Compound  Case  Theory  Remark  Energy relative to the wurtzite phase [meV per formula unit]
layered hexagonal (held flat) GaN with Zn on 18.8% of the cation sites and compensating vacancies on 6.25% of the N sites  stress-free, one quasi-random Ga39Zn9N45 cell  r2SCAN  not checked against measurements  361.7
layered hexagonal ZnO doped with 58.3 cat% Mg, held flat  stress-free, one quasi-random Mg28Zn20O48 cell  HSE06 on r2SCAN+rVV10 geometries  not checked against measurements  12.1
layered hexagonal (held flat) GaN with Lu on 4.17% of the cation sites  stress-free, one quasi-random Ga46Lu2N48 cell  LDA  not checked against measurements  448.7
layered hexagonal ZnO doped with 75 cat% Mg, held flat  stress-free, one quasi-random Mg36Zn12O48 cell  HSE06 on r2SCAN+rVV10 geometries  not checked against measurements  -27.6
layered hexagonal AlN doped with 20.8 cat% Sc, held flat  stress-free, one quasi-random Al38Sc10N48 cell  PBEsol  not checked against measurements  95.9
cubic rocksalt (B1) AlN with magnesium and vanadium substituting 4.17% and 2.08% of the cations, respectively  stress-free, one quasi-random Al45Mg2VN48 cell  r2SCAN  the same calculation in r2SCAN+rVV10 missed its lab check  311.6
layered hexagonal GaN doped with 4.17 cat% La, held flat  stress-free, one quasi-random Ga46La2N48 cell  r2SCAN  not checked against measurements  473.1
zinc blende GaN with Dy on 8.33% of the cation sites  stress-free, one quasi-random Ga44Dy4N48 cell  r2SCAN+rVV10  not checked against measurements  24.5